DFT results

At the HSE level, a hydrogen interstitial defect adjacent to a chlorine dopant on an oxygen site (H_i–Cl_O) in sapphire (aluminium oxide) (ground-state configuration in each charge state) (remark: not checked against measurements) shows an ε(+2/0) − E_VBM at ΔV/V = -1.5% (hydrostatic) of 5.210 eV, an ε(+2/0) − E_VBM at ΔV/V = +1.5% (hydrostatic) of 5.217 eV, an ε(+2/0) − E_VBM at -2% biaxial (001) strain of 5.338 eV, an ε(+2/0) − E_VBM at +2% biaxial (001) strain of 4.880 eV, a (+2/0) charge transition level above the VBM at -1% strain under uniaxial stress along [100], most favorable defect orientation of 5.235 eV and a (+2/0) charge transition level above the VBM at +1% strain under uniaxial stress along [100], most favorable defect orientation of 5.166 eV.
According to HSE, C on O's site next to Ti on Ga's site in beta-Ga2O3 [C2/m] (in its lowest form at each charge) (remark: the pair may not be bound; its two charges lie on unlike sites or axes; not checked against measurements) has an ε(+3/+1) − E_VBM at ΔV/V = -1.5% (hydrostatic) of 1.964 eV, an ε(+3/+1) − E_VBM at ΔV/V = +1.5% (hydrostatic) of 2.019 eV, an ε(+3/+1) − E_VBM at -2% biaxial (001) strain of 2.181 eV, an ε(+3/+1) − E_VBM at +2% biaxial (001) strain of 1.734 eV, a CTL (+3/+1) referenced to the valence band edge at -1% strain, uniaxial loading along [100] of 2.069 eV and a CTL (+3/+1) referenced to the valence band edge at +1% strain, uniaxial loading along [100] of 1.909 eV.
At the HSE level, Al on Si's site next to In on Si's site in diamond cubic Si [Fd-3m] (in its lowest form at each charge) shows an ε(0/-1) − E_VBM at ΔV/V = -1.5% (hydrostatic) of 0.637 eV, an ε(0/-1) − E_VBM at ΔV/V = +1.5% (hydrostatic) of 0.650 eV, a charge transition level ε(0/-1) relative to the VBM at -2% biaxial strain in the (001) plane, most favorable defect orientation of 0.578 eV, a charge transition level ε(0/-1) relative to the VBM at +2% biaxial strain in the (001) plane, most favorable defect orientation of 0.510 eV, a (0/-1) charge transition level above the VBM at -1% strain under uniaxial stress along [110], most favorable defect orientation of 0.597 eV and a (0/-1) charge transition level above the VBM at +1% strain under uniaxial stress along [110], most favorable defect orientation of 0.626 eV.
According to HSE, a hydrogen interstitial defect adjacent to a magnesium dopant on a hafnium site (H_i–Mg_Hf) in ferroelectric orthorhombic hafnium dioxide (ground-state configuration in each charge state) (remark: the pair may not be bound; not checked against measurements) has an ε(-1/-3) − E_VBM at ΔV/V = -1.5% (hydrostatic) of 4.566 eV, an ε(-1/-3) − E_VBM at ΔV/V = +1.5% (hydrostatic) of 4.471 eV, an ε(-1/-3) − E_VBM at -2% biaxial (001) strain of 4.531 eV, an ε(-1/-3) − E_VBM at +2% biaxial (001) strain of 4.471 eV, a CTL (-1/-3) referenced to the valence band edge at -1% strain, uniaxial loading along [100] of 4.495 eV and a CTL (-1/-3) referenced to the valence band edge at +1% strain, uniaxial loading along [100] of 4.532 eV.